DFT results

crystal & method & remark & result \\
\hline
LuMg(110) on top of Gd2O3(110) & r²SCAN+rVV10 & this method failed a lab check: work of separation & W_sep 2.00 J m-2 \\
ScAl3(110) on top of ZnSe(110) & r²SCAN+rVV10 & this method failed a lab check: work of separation & W_sep 1.53 J m-2 \\
LaMg(111) on top of Nb5Si3(101) & r²SCAN+rVV10 & - & W_sep 2.86 J m-2; shortest interfacial contact distance 2.63 Å; ΔΦ (LaMg relative to Nb5Si3) -1.46 eV \\
P63/mmc InSe(0001) on I-42d AgGaSe2(101), fit 2 & r²SCAN+rVV10 & - & W_sep 0.225 J m-2; shortest interfacial contact distance 2.88 Å; interface dipole (ID) -0.264 eV \\